Simulation summary

## glassy In2O3, O atom (bonded to 4 In; 3.13 Å from the defect) (the lower in shift of 2 such) at interstitial H (charge -1; as a hydroxyl; nearest metals In at 2.5 Å, In at 2.6 Å, In at 2.7 Å, In at 2.9 Å and In at 3.0 Å)
r2SCAN results
remark: not checked against measurements; a learned potential made the glass; it may ionize in a larger cell; metals trap two of the electrons, and in HSE06 such forms are almost never as stable as charge +1; without the cell's charged background, about 0.2 eV higher per unit of positive charge; with the core hole its sign may differ
initial-state O 1s binding-energy shift (relative to its element's mean in the defect-free film): -0.25 eV
initial-state O 1s binding-energy shift (relative to the same atom without the defect): 0.02 eV

## Si(110), with one F on each top Si atom, etch step F2(g) → F (on the site's own Si and its neighbour Si) + F (on the site's own Si), with the surface's Si-Si parted (the first reaction of F2 near the Si-Si back bond of (*Si)(*SiF)SiF2; once the site has reacted with 1 F2), 1.25 nm² cell
r2SCAN+rVV10 results
remark: its k-points omit Γ, so the gap may be too wide
highest occupied level of the slab (before the step, relative to vacuum): -7.08 eV
lowest unoccupied level of the slab (before the step, relative to vacuum): -5.07 eV

## Nb substituting for Ta in amorphous TaB2, average over sites
r2SCAN results
remark: a learned potential made the glass
Bader charge of Nb: 1.33 e
Bader volume of Nb: 12.2 Å³
magnetic moment of Nb: 0 μB
distance from Nb to its nearest atom: 2.24 Å

## 4H-RbNbO3, at equilibrium lattice parameters
r2SCAN+rVV10 results
remark: not checked against measurements; the perovskite cell is probably only metastable; the 4H hexagonal cell's phonons weren't tested
energy relative to the perovskite phase: 239.7 meV per formula unit

## amorphous In-Ga-Zn-O (In:Ga:Zn = 1:4:1), In atom (neighbours O at 2.11, 2.20, 2.22, 2.25, 2.28 and 2.29 Å; nearest metal Ga at 3.28 Å; 6.25 Å from the defect) at an O vacancy with one H 4.3 Å away (charge 0; as H on metal; the missing O was bonded to 3 Ga; the metals nearest to the vacant site are Ga at 1.7 Å, Zn at 2.0 Å, In at 2.1 Å, Ga at 3.1 Å and Zn at 3.4 Å)
LAK on r2SCAN geometries results
remark: a learned potential made the glass; this form is never the stable one in HSE06
net s spin on the atom (in its PAW sphere): 0.001 electrons
net p spin on the atom (in its PAW sphere): 0.000 electrons
net d spin on the atom (in its PAW sphere): 0.000 electrons

## 0.25 ML O(hcp)/Ru(0001)-(2×2), Cl atom (bonded to 3 Ru of the surface; one of 2 alike) of reacted WCl6 (split into Cl4W (on O and Ru) and 2 × Cl (on Ru)), coverage 0.99 × 10¹⁴ cm⁻²
RPBE ΔSCF on r2SCAN+rVV10 geometries results
remark: its lab check passed, but had no case like this; other products may be lower
core-level Cl 2p3/2 binding energy (from the Fermi level, calibrated to one measured line): 198.45 eV

## amorphous HfSiO4, reaction Hf-O + CH3OH → Hf-OCH3 + H-O of one molecule with one Hf-O bond, lowest found in a search over such bonds
r2SCAN on r2SCAN+rVV10 geometries results
remark: the same calculation in r2SCAN+rVV10 missed its lab check on reaction energies; a learned potential made the glass; the search is unsure in glasses with a metal; the attacked bond doesn't fully break
reaction energy (from the free gas and the empty glass, negative if favourable): -1.02 eV

## hexagonal GaN, boron–nitrogen defect pair (B_Ga–N_i), q = +3
r2SCAN results
Bader charge of N (one atom 3.3 Å from the defect's centre): -1.59 e
Bader charge of Ga (one atom 3.4 Å from the defect's centre): 1.62 e

## reaction Al(CH3)3* → Al(CH3)2* + CH3* on Al/Sc-terminated Al3Sc(111) precovered with 8.6 CH3 per nm², in-plane cell area 1.16 nm²
RPBE//rev-vdW-DF2 results
remark: the barrier may be too high, as the path starts above the reactants' lowest state; it binds differently on the clean surface
energy of the transition state less that on the clean surface, both relative to the gas: 2.92 eV

## beta-Ga2O3 in C2/m, #12, hafnium–zinc defect pair (Hf_Ga–Zn_Ga), charge 0, on the Ga site with 6 O at 1.94 to 2.07 Å, atom: O with 1 Ga at 1.83 Å, 1 Hf at 1.97 Å and 1 Zn at 2.09 Å, 2.0 Å from the defect
r2SCAN ΔSCF results
remark: such values missed their lab check
core-level O 1s binding-energy shift (relative to the same site in the perfect crystal): -0.04 eV
core-level O 1s binding-energy shift (relative to the mean over O's sites in the perfect crystal): -0.27 eV
initial-state part of the O 1s shift (relative to the same site in the perfect crystal): 0.00 eV
final-state (screening) part of the O 1s shift (relative to the same site in the perfect crystal): -0.04 eV

## amorphous In-Ga-Zn oxide (In:Ga:Zn = 2:1:2), O atom (bonded to 1 Ga and 3 Zn; 3.24 Å from the defect) at an O vacancy holding one H (charge -1; as H on metal; the missing O was bonded to 1 In, 1 Ga and 1 Zn; nearest metals Ga at 1.5 Å, Zn at 1.9 Å, In at 2.0 Å, Zn at 3.4 Å and Zn at 3.7 Å)
r2SCAN results
remark: such values missed their lab check; a learned potential made the glass; it may ionize in a larger cell; metals trap two of the electrons, and in HSE06 such forms are almost never as stable as charge +1
quadrupole coupling C_Q of ¹⁷O: 3.32 MHz
field-gradient asymmetry η: 0.35

## a-SiO2 (4.1 OH/nm²), band of the twist of CH2 bonded to two C (one mode per cell) at the reacting site after the step O-H* + O-Si(nPr)Cl2* → (O)2Si(nPr)Cl* + HCl (earlier: Si(nPr)Cl3 binds at O-H and loses Cl as HCl), in-plane cell area of 1.5 nm²
rev-vdW-DF2 results
remark: not checked against measurements; one small patch, and a learned potential made the glass; the product may have lower forms
infrared intensity (per cell, field normal to the surface): 0.0 km/mol

## NiAl in Pm-3m, #221, randomly distributed Mg_Al substitutional defects, mean over directions with stationary atoms, defect-to-lattice-site ratio 11.8:100, or 24% of the aluminum positions
r2SCAN + Kubo-Greenwood on PBEsol geometries results
residual resistivity: 6.4 μΩ cm
residual resistivity per defect concentration: 0.54 μΩ cm per % of sites

## pristine (001) facet of C54-type TiSi2, surface Si atom (bonded to 2 Si and 4 Ti, and to C of the adsorbate; 0.1 Å above the adsorbate-free surface's top heavy atom; one of 2 alike) beside intact adsorbed C2H2, coverage 0.64 × 10¹⁴ cm⁻²
PBEsol ΔSCF on r2SCAN+rVV10 geometries results
remark: its lab check passed, but had no case like this; the thin slab distorts; the surface is metastable, as it has a lower form
core-level Si 2p3/2 binding energy (from the Fermi level, calibrated to one measured line): 99.28 eV
core-level Si 2p3/2 binding-energy shift (relative to the substrate's own line): 0.12 eV

## cleavage of RuF5* into RuF4* + F* on a RuAl(100) slab terminated by Al and pre-covered by 5.6 CH3 per nm², in-plane cell area 1.07 nm²
r2SCAN+rVV10//rev-vdW-DF2 results
remark: this method puts whole depositions too far uphill; the layer rearranges into a higher form than its reference, and a lower one may exist
reaction energy (each species adsorbed separately): -1.65 eV

## hydroxylated wurtzite ZnO(0001), with 5.6 bridging OH per nm², surface O atom (bonded to H and 2 Zn; 0.2 Å above the adsorbate-free surface's top heavy atom) beside the adsorbed product of the step O-GaMe2* + H2O → O-GaMe(OH)* + CH4 (earlier: GaMe3 binds at O-H and loses Me as CH4), coverage 0.92 per nm²
PBEsol ΔSCF on r2SCAN+rVV10 geometries results
remark: its lab check passed, but had no case like this; the slab has an unscreened polarization field; the slab's own field lowers the top's lines by roughly 0.2 eV against the substrate's; the product may have lower forms
core-level O 1s binding energy (from the vacuum level of the adsorbate-free surface, calibrated to one measured line): 534.57 eV
core-level O 1s binding-energy shift (relative to the substrate's own line): 1.04 eV

## Ru(0001)/w-Al0.67Sc0.33N(0001)/Ru(0001) junction in short circuit, 8 cation planes thick, ordered alloy with zigzag chains of the rarer cation, hcp Ru strained to fit the film, abrupt single-domain model, with 1/3 N removed for each outermost cation at its top interface, polarized toward the top interface, planes counted from the interface that the polarization points away from
r2SCAN+rVV10 results
remark: not checked against measurements
density of states at the Fermi level in cation plane 7: 0.019 per eV per cation
density of states at the Fermi level in cation plane 8: 0.084 per eV per cation

## pristine (111) facet of Pd, ordered monolayer of the phosphonic acid C12H27O3P (R-PO(OH)2 → RPO3H* + ½ H2, R = dodecyl), 5.09 molecules per square nanometre, with 1 in the computational cell
BEEF-vdW on rev-vdW-DF2 geometries results
remark: this kind of calculation missed its lab check; r2SCAN+rVV10's magnetism here may be an artefact; such changes were mostly too negative
change in work function on coating: -1.45 eV

## initially bare Cu(110), then modified (added Cl: 11.2 per nm²), recoil ejection of Cl from the surface, kick along the outward normal to the Cl atom, which has 2 Cl-Cu bonds to the surface and is outermost, 0.72 nm² cell at 0 K, one trajectory after a recoil of 4.817 eV
r2SCAN molecular dynamics results
gain in potential energy (at 103.72 fs): 3.14 eV

## HCOOH* → CHOH* + O* on acac-precovered Rh(211) (1.7 acac/nm²), 1.78 nm² cell, acac: acetylacetonate
rev-vdW-DF2 results
remark: not checked against measurements
reaction energy (each species adsorbed separately): -0.24 eV

## RuTi in Pm-3m, #221, Ir impurity, chemical potentials bounded by the elemental phases or spontaneous vacancy formation, competing compounds not considered
optB86b-vdW on r2SCAN geometries results
remark: the same calculation in r2SCAN missed its lab check; this route is in doubt
equilibrium activation energy of diffusion by Ru vacancies, from its most stable site (Ru-rich): 6.98 eV
equilibrium activation energy of diffusion by Ti vacancies, from its most stable site (Ru-rich): 5.66 eV
equilibrium activation energy of diffusion by Ru vacancies, from its most stable site (Ti-rich): 5.45 eV
equilibrium activation energy of diffusion by Ti vacancies, from its most stable site (Ti-rich): 10.24 eV

## amorphous In-Ga oxide (In:Ga = 1:1), O atom (bonded to 3 In and 1 Ga at 2.03 to 2.32 Å), defect-free, quenched sample 8
LAK on r2SCAN geometries results
remark: such values missed their lab check; a learned potential made the glass
quadrupole coupling C_Q of ¹⁷O: -2.95 MHz

## amorphous In-Ga-Zn-O (In:Ga:Zn = 1:3:2), In atom (with a share of the trapped electrons; neighbours O at 2.05, 2.19 and 2.27 Å; nearest metal In at 2.91 Å; 1.8 Å from the defect) at an O vacancy with one H 2.5 Å away (charge -1; as H on metal; the missing O was bonded to 2 In, 1 Ga and 1 Zn; the metals nearest to the vacant site are In at 1.8 Å, In at 1.9 Å, Ga at 2.3 Å, Zn at 2.5 Å and Zn at 3.7 Å)
HSE06 ΔSCF on r2SCAN geometries results
remark: not checked against measurements; a learned potential made the glass; metals trap two of the electrons, and in HSE06 such forms are almost never as stable as charge +1; without the cell's charged background, about 0.2 eV higher per unit of positive charge
core-level In 3d binding-energy shift (relative to its element's mean in the defect-free film): -0.51 eV

## bare TiO2(110) in the rutile structure, ordered monolayer of the thiol C11H24OS (R-SH → RS* + H*, R = 11-hydroxyundecyl, H* on a surface anion), 5.23 molecules per square nanometre, with 2 in the computational cell
rev-vdW-DF2 results
remark: sensitive to the slab's thickness; not every molecule is bonded to the surface; protons moved, so the layer isn't quite the equation's product
number of gauche bonds in the tails: 0 per cell
mean number of bonds to the surface: 0.5 per molecule
bond length from the molecule's S to the surface's Ti: 2.39 Å

## gaseous AlMe2(iPr-amd), name: (N,N'-diisopropylacetamidinato)dimethylaluminium
G0W0@ωB97X-D3(BJ)//ωB97X-D3(BJ) results
binding energy of occupied level 1 (counted from the highest, with levels of like energy grouped): 8.1 eV

## ScAl7N8 in Cm, #8, substitutional niobium on the aluminum site (Nb_Al), atomically ordered alloy, substitution at the 2a Wyckoff site, 4 neighbouring N atoms, average site–N distance 1.91 Å
DD-RSH-CAM results
remark: less sure for a partly filled d or f shell; a charge may not be stable
transition level above valence band (-1/-2): 5.92 eV
transition level below conduction band (-1/-2): 0.08 eV

## bare Mo(110), band of the symmetric C-H stretch of CH3 bonded to Al (one mode per cell) at the reacting site after the step AlHMe2 → AlMe2* + H*, 1.1 nm² cell
rev-vdW-DF2 results
remark: the product may have lower forms
mean length of the stretching bonds: 1.103 Å

## AbbA BccB-stacked parallel GaS bilayer, biaxial strain of +2%, stacking sequence read from the bottom up, capital letters denote anions
rev-vdW-DF2 with spin-orbit coupling results
remark: not checked against measurements
valence band maximum relative to the vacuum above (at 0.17 of the way from Γ to K): -6.050 eV
share of the valence band maximum on layer 1 from the bottom: 50 %
share of the valence band maximum on layer 2 from the bottom: 50 %
conduction band minimum relative to the vacuum above (at Γ): -4.463 eV
share of the conduction band minimum on layer 1 from the bottom: 50 %
share of the conduction band minimum on layer 2 from the bottom: 50 %

## cubic ZnS, aluminum–sodium defect pair (Al_Zn–Na_Zn), charge 0, Cs symmetry, local vibrational mode: the 3rd highest of 5 found about its light atoms
HSE06 at r2SCAN's lattice results
remark: the defect has a further local mode, which wasn't calculated
harmonic wavenumber (64-site cell, one k-point): 429 cm-1

## O vacancy with added F near the interface of SiO2 on the polar faces of 4H-SiC (model 3), 0.8 Å into the amorphous SiO2 from interface 1, the Si face (0001) of 4H-SiC against SiO2
r2SCAN results
remark: one site in one model; the passivant doesn't stay bonded at the defect; the same calculation in HSE06 missed its lab check
transition level above valence band of 4H-SiC (0/-1): 1.89 eV

## aqueous cleavage of the Ge-Ge bond of Ge(OGeH3)2(GeH3)-GeH3 (a cluster model of germanium under its native oxide) by water, associative mechanism, in pure water, 3 extra water molecules treated explicitly
PBE0-D3(BJ)/SMD//B3LYP-D4 results
remark: this method missed its lab check; the change with temperature is unreliable; ωB97M-V's barriers for Ge and SiGe are far above those from measured etch rates
log10 of the Eyring rate per bond in s⁻¹ (80 °C, in pure water): -8.5
log10 of the Eyring rate per bond in s⁻¹ (160 °C, in pure water): -6.3

## rhombohedral LaAlO3, substitutional nitrogen on the oxygen site (N_O), overall spin moment 2 μB when the defect charge is +1, 1 μB when it is 0
HISS results
remark: one charge is never the lowest (negative U); the spin is unsure; such barriers missed their lab check, and real ones can be far lower
Marcus capture barrier (electron capture at charge +1): 2.22 eV
classical capture barrier from the configuration-coordinate curves (hole capture at charge 0): 0.11 eV
Marcus capture barrier (hole capture at charge 0): 0.08 eV